Computed values

a (100)-oriented Mo₂Nb₆Ta surface (C2/m) (19.5 Å thick) was studied in HSEsol, where its calculated band gap equals 0.00 eV.

A Cl_Se center (site 1 of 2) in 4Hb-Se₂Ta (P6₃/mmc) (1 out of 24) was studied in r²SCAN (remark: doubtful: it includes the strain energy of another functional's geometry), where its substitution energy equals -0.65 eV.

a (110)-oriented La₂N₂Pt surface (I4/mmm) (10.5 Å thick) was studied in HSE06, where its calculated smallest direct gap equals 0.389 eV.

Au₅NbPd₃ (Imm2) was studied in PET-OMAD-S (machine-learned potential), where its volume equals 16.1 Å³/atom.

Within HSE06, the (11-20) surface of YNiAl4Ge2 (R-3m) (8.1 Å film) (remark: doubtful: it includes the strain energy of another functional's geometry) is found to have a surface energy of 1.37 J/m2.

a (100)-oriented AsIn₆P₅ surface (C2) (18.8 Å thick) was studied in HISS, where its electron affinity equals 3.94 eV.

Within GGA-PBEsol, a neutral V_Ag center in Ag₂AuCa₄ (R3̄m) (supercell size: 28 atoms) is found to have a density of states within about 0.4 eV of the Fermi level of 0.691 states/eV per atom.

A Bi_Sn center in CaMgSn (P4/nmm) (1 out of 8) was studied in HSE06, where its calculated gap between filled and empty levels equals 0.000 eV.

Al₄Ga₄Se₅Te₃ (P3m1) was studied in HSE06+D3(BJ), where its calculated widest gap near the Fermi level equals 1.339 eV and its calculated gap between filled and empty levels equals 1.339 eV.

Within GGA-PBEsol, La₂N₄W (Fddd) is found to have a volume of 16.6 Å³/atom.

Y4AsSe3 (I4/mmm) was studied in TM, where its density of states within about 0.4 eV of the Fermi level equals 0.421 states/eV per atom.

A Cd_Mg center (14-fold site) in Ca₂Mg₃Y (P4/mmm) (1 out of 12) was studied in AM05, where its density of states within about 0.4 eV of the Fermi level equals 0.924 states/eV per atom.